First-principles data

Calculations on chalcopyrite ZnSnAs2 (#122) with HSE06 yield a G_iso of 35.5 GPa, an aggregate Young's modulus of 89.2 GPa, a Poisson coefficient ν in the isotropic approximation of 0.256, a C11 of 92.0 GPa, a C12 of 45.0 GPa and a C13 of 45.1 GPa. As measured, it has a Young's modulus of 97.7 GPa.
With optB88-vdW, we obtain for AlB2-type VB2 (#191) a G_iso of 233 GPa, an aggregate Young's modulus of 548 GPa, a Poisson coefficient ν in the isotropic approximation of 0.174, a C11 of 669 GPa, a C12 of 120 GPa and a C13 of 125 GPa. Measurements on it find a Young's modulus of 510 GPa.